Computed values

r2SCAN on HSE06 geometries run on diamond cubic silicon (Fd-3m), pair made of the H interstitial and substitutional Au (H_i–Au_Si), charge +1, spin 1/2, about C1 symmetry, nucleus: Si with 3 Si at 2.32 to 2.39 Å and 1 Au at 2.36 Å, 4.01 Å from the atom with the most spin (remark: the isotropic part lacks core polarization) finished: isotropic ²⁹Si hyperfine coupling a = -9.11 MHz, axial ²⁹Si hyperfine coupling b (A∥ = a + 2b) = -6.42 MHz